compound	space group	system	method	remark	result
triclinic ordered Hf$_{0.5}$Zr$_{0.5}$O$_{2}$	No. 2	Ta-for-Hf substitution (Ta$_\text{Hf}$), atomically ordered alloy	HSE06	this method missed its lab check on levels	emission FWHM at 300 K for hole capture in charge state 0 0.65 eV
zinc-blende Si$_{0.5}$Ge$_{0.5}$	No. 216	N-for-Si substitution (N$_\text{Si}$), an ordered alloy, charge 0, spin 1/2, about Td symmetry, nucleus: Ge with 4 Si at 2.40 Å, 5.71 Å from the atom with the most spin, mean of 12 alike	DD-PBE0 on HSE06 geometries	-	spin-up minus spin-down electron count in the atom's Voronoi cell 0.000 electrons
monoclinic HfO2	P21/c	Al on Hf's site next to N on O's site, charge +1, spin 1/2, on the O site with 3 Hf at a mean 2.08 Å, about C1 symmetry, nucleus: Hf with 7 O at 2.03 to 2.27 Å, 4.38 Å from the atom with the most spin	PBEsol on HSE06 geometries	this charge is never the stable one; the isotropic part lacks core polarization	A$_{iso}$(¹⁷⁷Hf) 5.01 MHz; axial part (A∥ − A$_{iso}$)/2 of the ¹⁷⁷Hf hyperfine tensor 0.53 MHz
amorphous oxide with a metal composition of In:Ga:Zn = 2:3:1	-	O atom (bonded to 2 Ga and 1 Zn; 2.70 Å from the defect) at an O vacancy holding two H (charge +2; as one H on metal and a hydroxyl; the missing O was bonded to 1 In and 2 Ga; nearest metals Ga at 2.0 Å, In at 2.0 Å, Ga at 2.5 Å, Zn at 3.5 Å and Ga at 3.5 Å)	HSE06 on r²SCAN geometries	such values missed their lab check; a learned potential made the glass	¹⁷O C_Q 5.02 MHz
O$_{3}$/Rh(111) with 1.9 EtCp nm⁻² preadsorbed	-	lateral cell area: 1.57 nm²	rev-vdW-DF2	this method missed its lab check on clean surfaces; includes a transfer of charge that depends on the cell, and is probably overstated; an adsorbed state may be short-lived; only a state on top of the layer, and a chemisorbed one may have been missed; it may split as it lands	E$_{ads}$ (negative if bound) -0.87 eV
gaseous Ru(allyl)	-	name: (allyl)ruthenium	ωB97M-V//ωB97X-D3(BJ)	-	Ru 4d character of the orbital vacated on vertical ionization 98 %; √⟨r²⟩ of the orbital emptied upon vertical ionization 1.1 angstrom
gas-phase reaction SiH3(OiPr) → SiH3(OH) + propene	-	-	ωB97M(2)//PBE0-D3(BJ)	not checked against measurements	heat of reaction at 298 K (ΔH, negative if exothermic) 63.5 kJ/mol
gaseous ZrCl2Br2	-	name: dibromodichlorozirconium	r²SCAN-D4//ωB97X-D3(BJ)	not checked against measurements	adiabatic ionization potential 10.31 eV; vertical EA 1.06 eV; adiabatic EA 1.60 eV; anion VDE 2.06 eV
the gas-phase dissociative ionization e⁻ + ScCl3(NH3) → ScCl3⁺ + NH3 + 2 e⁻	-	-	r²SCAN-D4//ωB97X-D3(BJ)	not checked against measurements	0 K thermochemical limit for the reaction 12.20 eV
a-Al$_{2}$O$_{3}$ (7.2 OH/nm²)	-	Mo(CO)6 adsorbed on a full inhibitor layer of butyl(dimethylamino)dimethylsilane (bound by SiMe2(nBu)(NMe2) + H* → SiC6H15* + C2H7N; 2.7 per nm²), less one molecule per cell,, slab cell with a surface area of 1.11 nm²	ωB97M-V//r²SCAN+rVV10	not checked against measurements; one patch of a glass that a learned potential made; the reference layer relaxed to a lower form; the slab has a lower form	ΔE$_{ads}$ for the molecularly adsorbed state (negative = stable) -0.52 eV
orthorhombic Al$_{2}$CoY	No. 63	at the r2SCAN equilibrium geometry, lattice constants ordered a < c < b	PBEsol	-	ballistic-limit conductance per cross-sectional area, current crossing the (001) plane 0.578 ×10¹⁵ S/m²; ballistic-limit conductance per cross-sectional area, current crossing the (100) plane 0.632 ×10¹⁵ S/m²; ballistic-limit conductance per cross-sectional area, current crossing the (010) plane 0.430 ×10¹⁵ S/m²; ballistic-limit conductance per cross-sectional area, current crossing the (110) plane 0.621 ×10¹⁵ S/m²; ballistic-limit conductance per cross-sectional area, current crossing the (101) plane 0.627 ×10¹⁵ S/m²; ballistic-limit conductance per cross-sectional area, current crossing the (011) plane 0.559 ×10¹⁵ S/m²
gaseous TeCl⁻	-	singlet, anion of: tellurium monochloride	ωB97X-D3(BJ)	-	zero-point vibrational energy 0.020 eV; ω$_{e}$ 326 cm-1